First-principles data

clean α-Al$_{2}$O$_{3}$(1$\bar{1}$02), Hf atom (bonded to 4 Cl, and to 2 O of the surface) of intact adsorbed HfCl4, adsorbate coverage of 0.82 per nm² | r2SCAN+rVV10 | smallest bond length d(Hf–Cl) 2.35 angstrom | max. Hf-Cl bond distance 2.56 angstrom | shortest Hf–O bond length to the surface 2.10 angstrom | longest adsorbate–surface Hf–O bond 2.11 angstrom | z coordinate relative to the highest non-hydrogen atom of the slab without adsorbate 1.8 angstrom